Calculated properties

Si₄O₅N₂/Si(001) interface with a nearby oxygen vacancy, 4.7 Å into the amorphous Si4O5N2 from interface 1, total charge 0, reaction: among the atoms of Si-Si + HF, a step that breaks F-H and forms Si-H and Si-F by RPBE (remark: one path at one site in one model; the start is hardly a minimum; may include a change elsewhere in the stack; the reactants have a lower arrangement; not checked against measurements) => formation energy of the initial state from the neutral site and gas-phase HF 0.82 eV
an O vacancy near the interface of SiO2 on Si(001), 0.1 Å into the Si from interface 1, total charge 0, reaction: Si-Si + HF → Si-F + H-Si by RPBE (remark: one path at one site in one model; not checked against measurements) => formation energy of the initial state from the neutral site and gas-phase HF -0.11 eV, ETS − E(site⁰) − E(HF, gas) 1.56 eV, final-state energy relative to the isolated neutral site and gas-phase HF -0.13 eV
oxygen vacancy near the interface of nitridation-treated SiO₂ on the polar surfaces of 4H-SiC, 0.4 Å into the amorphous SiO2 from interface 1, the Si face, (0001), of 4H-SiC against nitrided SiO2, total charge 0, reaction: Si-Si + HF → Si-F + H-Si by r2SCAN (remark: one path at one site in one model; may include a change elsewhere in the stack; not checked against measurements) => formation energy of the initial state from the neutral site and gas-phase HF -0.27 eV, ETS − E(site⁰) − E(HF, gas) 0.72 eV, final-state energy relative to the isolated neutral site and gas-phase HF -1.73 eV
near-interfacial V_O in Si₀.₇₅Ge₀.₂₅(001)/SiO₂/HfO₂ (Si₀.₇₅Ge₀.₂₅ pseudomorphic to Si), 2.6 Å into the amorphous SiO2 from interface 1, the upper (001) face of Si0.75Ge0.25 against SiO2, total charge 0, reaction: among the atoms of Si-Si + HF, a step that breaks F-H and forms Hf-O, O-Hf, Si-H and Si-F by r2SCAN (remark: one path at one site in one model; the reactants have a lower arrangement; not checked against measurements) => formation energy of the initial state from the neutral site and gas-phase HF 0.22 eV
O-vacancy defect near the interface of an amorphous Al₂O₃ film on amorphous SiO₂, 6.1 Å into the amorphous SiO2 from interface 1, total charge 0, reaction: among the atoms of Si-Si + HF, a step that breaks F-H and forms Si-H and Si-F by HSE06 (remark: one path at one site in one model; may include a change elsewhere in the stack; the reactants have a lower arrangement; not checked against measurements) => formation energy of the initial state from the neutral site and gas-phase HF -0.03 eV